| Formula | Space group | Case | Functional | Remark | CBM effective mass [m0] | lab value |
|---|---|---|---|---|---|---|
| Hf3ZrO8 | P2/m | at 3 GPa | WC | - | 0.88 | - |
| Ga<sub>2</sub>Al<sub>2</sub>AsP<sub>3</sub> | Fmm2, orthorhombic | - | PBE | doubtful | 0.37 | - |
| BiSbSe<sub>3</sub> | Pmc2<sub>1</sub>, orthorhombic | - | SCAN | doubtful | 0.25 | - |
| YLuAlN<sub>3</sub> | Imm2, orthorhombic | at 4 GPa | PBEsol | doubtful | 0.26 | - |
| Mg3SSeTe | P3m1 | +1% uniaxial strain along [11-20], other dimensions held | r²SCAN+rVV10 | - | 0.23 | - |
| HfZrGe2O8 | I-4 | -3% biaxial strain in the (001) plane | PBE | - | 0.86 | - |
| GaAlP2 | P-4m2 | +1% biaxial strain in the (001) plane | LDA | doubtful | 0.28 | - |
| T1-phase sodium niobate | - | - | PBEsol | doubtful | 0.45 | - |
| H<sub>2</sub>NbSbO<sub>6</sub> | R-3, rhombohedral | - | AM05 | - | 0.88 | - |
| cadmium chloride | - | 2D slab | LDA | - | 0.44 | - |
| GeSi<sub>2</sub>O<sub>6</sub> | C2, monoclinic | +2.4% uniaxial strain along [001] | GLLB-SC | - | 0.58 | - |
| MgZnSn2O6 | R3 | - | PBEsol | - | 0.22 | - |
| silver(III) oxide | Fdd2, orthorhombic | -1.5% uniaxial strain along [001], other dimensions held | PBE | - | 0.87 | - |
| Na<sub>4</sub>Br<sub>3</sub>Cl | Pm-3m, cubic | at 1.5 GPa | BLYP | - | 0.34 | - |
| SnSiO<sub>4</sub> | F-43m, cubic | at 1 GPa | RPBE | - | 0.49 | - |
| gallium(II) sulfide | - | 2D slab | PBE | - | 0.33 | - |
| WMoTeSe<sub>3</sub> | P1, triclinic | -1% uniaxial strain along [001] | optB88-vdW | doubtful | 0.56 | - |
| CaGaGeH | P3m1, trigonal | +2% biaxial strain in the (0001) plane | PBE | doubtful | 0.20 | - |
| gallium phosphide | R-3m, rhombohedral | - | PBEsol | - | 0.27 | GaP (F-43m): electron mass 0.25 m_e (n-type, cyclotron mass, B along [100], pulsed-field cyclotron resonance) |
| La<sub>3</sub>YO<sub>6</sub> | P3m1, trigonal | - | PBEsol | doubtful | 1.68 | - |
| GaAlO3 | R32 | - | PBEsol | - | 0.32 | - |
| Ge<sub>3</sub>C<sub>5</sub> | P-43m, cubic | - | PBEsol | - | 0.34 | - |
| Mn2PI | Cm | -1% uniaxial strain along [100] | PBE | doubtful | 0.68 | - |
| TaNbO<sub>5</sub> | Pmc2<sub>1</sub>, orthorhombic | -2.25% biaxial strain in the (001) plane | PBE | - | 0.74 | - |
| YLuSi<sub>2</sub>O<sub>7</sub> | C2/c, monoclinic | - | r²SCAN | - | 0.51 | - |
| GeSi7C8 | P3m1 | - | GLLB-SC | - | 0.35 | - |
| Tl<sub>2</sub>CdSnTe<sub>4</sub> | I-42m, tetragonal | +1.5% uniaxial strain along [110] | MS2 | doubtful | 0.20 | - |
| m-hafnium oxide | - | - | WC | - | 1.25 | - |
| defect chalcopyrite zinc thiogallate | - | -2% biaxial strain in the (001) plane | AM05 | - | 0.23 | - |
| NaLiTaNbO<sub>6</sub> | R3, rhombohedral | -0.75% biaxial strain in the (0001) plane | PBE | - | 1.22 | - |
| NaLiAs<sub>2</sub>Se<sub>4</sub> | Cm, monoclinic | - | PBEsol | - | 0.13 | - |
| Zn<sub>3</sub>GeO<sub>4</sub> | R3m, rhombohedral | - | LDA | doubtful: the gap is so narrow that the bands may be inverted | 0.16 | - |